DFT results

cubic CoAsTe (P213), S_As center, site fraction 1/16 / r2SCAN / substitution energy: 0.01 eV
thortveitite-type In2Ge2O7, Ni_In center, site fraction 1/6 / PBEsol (remark: doubtful) / substitution energy: 3.19 eV
orthorhombic SnGe11 (C222), Pb_Sn center, site fraction 1/4 / r²SCAN+SOC / mean density of states in a window of roughly ±0.4 eV centred on E_F: 0.029 states/eV per atom
trigonal Sc3Zn4Si2 (P31m), Ga_Si center, site fraction 1/6 / optB88-vdW (remark: doubtful: it includes the strain energy of another functional's geometry) / substitution energy: 0.03 eV